r2SCAN predicts that MgZn2As2 [P42/nmc] has a volumetric mass density of 4.77 g/cm^3 and an E_coh per atom of 2.47 eV/atom.